First-principles data

rev-vdW-DF2//r2SCAN+rVV10 run on amorphous SiO2 with 4.1 OH per nm², inhibitor layer of benzaldehyde (bound by benzaldehyde + H* → C7H7O*), 1.45 nm² cell (remark: r2SCAN+rVV10 missed its lab check on layers' densities and losses; one patch of a glass that a learned potential made; the slab has a lower form; this layer may not form) finished: saturation coverage (until sites run out or further molecules gain over 0.5 eV less than the first) = 3.4 molecules per nm²
optB88-vdW//r2SCAN+rVV10 run on bare W(110) surface, inhibitor layer of (diethylamino)trimethylsilane (bound by SiMe3(NEt2) → SiC7H18N* + ½ H2), surface cell area 1.48 nm² (remark: r2SCAN+rVV10 missed its lab check on layers' densities and losses) finished: saturation coverage (until sites run out or further molecules gain over 0.9 eV less than the first) = 2.0 molecules per nm²
rev-vdW-DF2//r2SCAN+rVV10 run on a-HfO2 with a surface OH coverage of 6.7 per nm², inhibitor layer of bis(dimethylamino)dimethylsilane (bound by SiMe2(NMe2)2 + H* → SiC4H12N* + C2H7N), surface cell area 1.19 nm² (remark: r2SCAN+rVV10 missed its lab check on layers' densities and losses; one patch of a glass that a learned potential made; sensitive to the site; the full layer is bonded otherwise than a lone molecule) finished: saturation coverage (until sites run out or further molecules gain over 0.6 eV less than the first) = 1.7 molecules per nm²
optB88-vdW//r2SCAN+rVV10 run on a-Al2O3 with a surface OH coverage of 7.2 per nm², inhibitor layer of N,N-dimethylaniline (bound by PhNMe2 → PhNMe2*), surface cell area 1.11 nm² (remark: r2SCAN+rVV10 missed its lab check on layers' densities and losses; another form might fill its gaps; one patch of a glass that a learned potential made; the slab has a lower form; this layer may not form) finished: saturation coverage (until sites run out or further molecules gain over 0.5 eV less than the first) = 0.9 molecules per nm²
r2SCAN+rVV10 run on bare Cu(111) surface, inhibitor layer of hexafluoroacetylacetone (enol) (bound by Hhfac → C5HO2F6* + ½ H2), surface cell area 1.48 nm² (remark: this method missed its lab check on layers' densities and losses) finished: saturation coverage (until sites run out or further molecules gain over 0.5 eV less than the first) = 2.7 molecules per nm²
r2SCAN+rVV10 run on bare Ru(0001) surface, inhibitor layer of HCOOH (bound by HCOOH → CHO2* + ½ H2), surface cell area 1.57 nm² (remark: this method missed its lab check on layers' densities and losses) finished: saturation coverage (until sites run out or further molecules gain over 1.2 eV less than the first) = 7.6 molecules per nm²